## YAgSnS3 [Pnma]
DFT (r2SCAN) results
shortest Ag–S distance: 2.47 angstrom
shortest Sn–S distance: 2.62 angstrom
shortest Y–S distance: 2.73 angstrom

## Zr6Sb2As [Amm2]
DFT (r2SCAN) results
shortest Zr–As distance: 2.69 angstrom
shortest Zr–Sb distance: 2.92 angstrom